Simulation summary

monoclinic zirconium dioxide, Zr-site Ge next to O-site Cl (Ge<sub>Zr</sub>–Cl<sub>O</sub>), charge 0, spin 1/2, on the O site with 3 Zr at a mean 2.09 Å, about C1 symmetry, nucleus: Zr with 6 O at 2.05 to 2.24 Å and 1 Cl at 2.44 Å, 4.57 Å from the atom with the most spin; HSE06 (remark: this charge is never the stable one; the isotropic part lacks core polarization); b(⁹¹Zr) (axial hf coupling, A∥ = a + 2b): -2.10 MHz